Calculated properties

formula & symmetry & functional & theoretical electronic band gap [eV] & experiment \\
\hline
NaSr6BiPo6Te2 & No. 225 & hybrid DFT (HSE06) & 1.62 & - \\
OZr$_3$ & R-3 & DFT (r2SCAN) & 0.00 & - \\
GaSi$_5$ & Cmce & DFT (r2SCAN) & 0.00 & - \\
CsGePt & Cmce & DFT (r2SCAN) & 0.00 & - \\
Ag$_2$Ba$_4$Bi$_2$PbSe$_2$Te$_4$ & R-3m & HSE06 with spin-orbit coupling & 0.13 & - \\
ZnInHfN3 & Cmc21 & DFT (r2SCAN) & 0.89 & - \\
As$_2$K$_2$Ti & Ibam & hybrid DFT (HSE06) & 0.93 & - \\
BiOI & P3m1 & r²SCAN+rVV10 & 1.70 & BiOI (P4/nmm): band gap = 1.76 eV \\